Bi2FeAlO6 (space group Pmm2, #25), (001) plane strained biaxially by +2% by rev-vdW-DF2 (remark: not the ground state; doubtful) → harmonic mean of the directional hole effective masses 2.457 m₀
chalcopyrite MgGeAs2 by PBEsol → harmonic mean of the directional hole effective masses 0.132 m₀, Hill-averaged shear modulus GH 24.87 GPa, Young's modulus (Voigt–Reuss–Hill average) 65.17 GPa, elastic stiffness c11 85.83 GPa, elastic stiffness c12 43.86 GPa